SiCl₄/Mo(321) adsorption system | rev-vdW-DF2 (remark: some starts fell apart, so it may be short-lived) | minimum adsorbate–surface Cl–Mo distance 2.61 Å | largest Cl-Si bond length inside the adsorbate 2.12 Å